dissociative electron capture by Rh(CO) in the gas phase to form Rh⁻ and CO by CCSD(T)//ωB97X-D3(BJ) (remark: not checked against measurements; an atom's spin-orbit lowering may be too small) → thermochemical threshold energy at 0 K 1.00 eV
gas-phase dissociative electron attachment e⁻ + GaMe(hfac) → Ga(hfac)⁻ + CH3, hfac: hexafluoroacetylacetonato by B2GP-PLYP-D3(BJ)//ωB97X-D3(BJ) (remark: not checked against measurements) → thermochemical threshold energy at 0 K -0.41 eV
the gas-phase ion-pair formation e⁻ + InHMeCl → InMeCl⁺ + H⁻ + e⁻ by PBE0-D3(BJ)//ωB97X-D3(BJ) (remark: not checked against measurements) → thermochemical threshold energy at 0 K 9.11 eV
gas-phase electron-impact dissociative ionization e + RuF(CO) → Ru(CO)⁺ + F + 2e by B2GP-PLYP-D3(BJ)//ωB97X-D3(BJ) (remark: not checked against measurements) → thermochemical threshold energy at 0 K 11.89 eV
gas-phase dissociative ionization e⁻ + PMe2(NHtBu) → PMe(NHtBu) + CH3⁺ + 2 e⁻ by ωB97M-V//ωB97X-D3(BJ) (remark: not checked against measurements) → thermochemical threshold energy at 0 K 12.72 eV
gas-phase dissociative electron attachment e⁻ + ScH(vinyl)2 → ScH(vinyl)⁻ + C2H3 by r²SCAN-D4//ωB97X-D3(BJ) (remark: not checked against measurements) → thermochemical threshold energy at 0 K 2.78 eV
gas-phase dissociative ionization e⁻ + RhMeF2 → RhF2 + CH3⁺ + 2 e⁻ by r²SCAN-D4//ωB97X-D3(BJ) (remark: not checked against measurements) → thermochemical threshold energy at 0 K 12.24 eV
electron-impact fragmentation of Mn(OH)(CO)3 gas into the positive ion Mn(CO)3⁺ and the negative ion OH⁻ by PBE0-D3(BJ)//ωB97X-D3(BJ) (remark: not checked against measurements) → thermochemical threshold energy at 0 K 9.00 eV
gas-phase negative ion formation via e⁻ + WH2Cl → WHCl + H⁻ by CCSD(T)//ωB97X-D3(BJ) (remark: not checked against measurements) → thermochemical threshold energy at 0 K 2.21 eV
dissociative electron capture by gaseous GeOI to give GeI⁻ and atomic oxygen by r²SCAN-D4//ωB97X-D3(BJ) (remark: not checked against measurements) → thermochemical threshold energy at 0 K 2.79 eV
gas-phase electron-impact dissociative ionization e + MoOBr → MoBr⁺ + O + 2e by CCSD(T)//ωB97X-D3(BJ) (remark: not checked against measurements; some of this molecule's thresholds have a large triples correction) → thermochemical threshold energy at 0 K 14.40 eV
the gas-phase ion-pair formation e⁻ + MoEtCl3 → MoCl3⁻ + C2H5⁺ + e⁻ by r²SCAN-D4//ωB97X-D3(BJ) (remark: not checked against measurements) → thermochemical threshold energy at 0 K 8.18 eV
dissociative electron capture by gaseous GaOI to give GaI⁻ and atomic oxygen by PBE0-D3(BJ)//ωB97X-D3(BJ) (remark: not checked against measurements) → thermochemical threshold energy at 0 K 2.52 eV
reaction (CF3)2CHOH(g) + e⁻ → (CF3)2COH⁺(g) + H⁻(g) + e⁻, parent molecule: hexafluoroisopropanol by B2GP-PLYP-D3(BJ)//ωB97X-D3(BJ) (remark: not checked against measurements) → thermochemical threshold energy at 0 K 12.23 eV
gas-phase electron-impact dissociative ionization e + SiH2F → SiHF⁺ + H + 2e by B2GP-PLYP-D3(BJ)//ωB97X-D3(BJ) (remark: not checked against measurements) → thermochemical threshold energy at 0 K 11.80 eV
gas-phase negative ion formation via e⁻ + RhO2 → RhO + O⁻ by B2GP-PLYP-D3(BJ)//ωB97X-D3(BJ) (remark: not checked against measurements) → thermochemical threshold energy at 0 K 3.40 eV
gas-phase dissociative electron attachment e⁻ + Sn(iPr)(NMe2)3 → Sn(iPr)(NMe2)2 + NMe2⁻ by ωB97M-V//ωB97X-D3(BJ) (remark: not checked against measurements) → thermochemical threshold energy at 0 K 2.06 eV
reaction CHF2I(g) + e⁻ → CF2I⁺(g) + H⁻(g) + e⁻ by r²SCAN-D4//ωB97X-D3(BJ) (remark: not checked against measurements) → thermochemical threshold energy at 0 K 11.42 eV
the gas-phase dissociative ionization e⁻ + Os(OH)3 → Os(OH)2 + OH⁺ + 2 e⁻ by PBE0-D3(BJ)//ωB97X-D3(BJ) (remark: not checked against measurements; includes a large, rough spin-orbit shift; a ground state's spin is unsure) → thermochemical threshold energy at 0 K 16.44 eV
reaction PbOF(g) + e⁻ → PbO⁺(g) + F⁻(g) + e⁻ by B2GP-PLYP-D3(BJ)//ωB97X-D3(BJ) (remark: not checked against measurements) → thermochemical threshold energy at 0 K 8.54 eV
reaction SeCl4(g) + e⁻ → SeCl3⁺(g) + Cl⁻(g) + e⁻ by B2GP-PLYP-D3(BJ)//ωB97X-D3(BJ) (remark: not checked against measurements) → thermochemical threshold energy at 0 K 6.39 eV
gas-phase dissociative ionization e⁻ + AlMe2(OiPr) → AlMe(OiPr) + CH3⁺ + 2 e⁻ by r²SCAN-D4//ωB97X-D3(BJ) (remark: not checked against measurements) → thermochemical threshold energy at 0 K 13.40 eV
the gas-phase ion-pair formation e⁻ + C4F10 → C2F5⁺ + C2F5⁻ + e⁻, parent molecule: decafluorobutane by B2GP-PLYP-D3(BJ)//ωB97X-D3(BJ) (remark: not checked against measurements) → thermochemical threshold energy at 0 K 11.08 eV
the gas-phase dissociative ionization e⁻ + styrene → Ph⁺ + C2H3 + 2 e⁻ by ωB97M-V//ωB97X-D3(BJ) → thermochemical threshold energy at 0 K 13.02 eV